{"formula": "F_O defect in melt-quenched amorphous InGaZnO4 (quench rate: 270 K/ps)", "case": "charge +1, as a fluoride ion, with F bonded to Ga at 1.91 Å, In at 2.24 Å, Zn at 2.34 Å", "xc": "DFT-r2SCAN", "remark": "a learned potential made the glass", "highest harmonic wavenumber of the defect's atoms, with the host held [cm-1]": 442, "Bader charge of that F [e]": -0.80}